First-principles data

We ran HSE06 ΔSCF on r2SCAN+rVV10 geometries on a Cl atom (in Cl3Hf; bonded to Hf; one of 3 alike) of the adsorbed product of the step O-H* + HfCl4 → O-HfCl3* + HCl on α-cristobalite SiO2(101) with 2.4 OSiMe3 and 2.4 OH per nm² (coverage 0.61 per nm²) (remark: not checked against measurements; one of several forms of this termination; the product may have lower forms) and found that its core-level Cl 2p3/2 binding-energy shift (relative to Cl bonded to Hf in gaseous HfCl4) is -1.63 eV.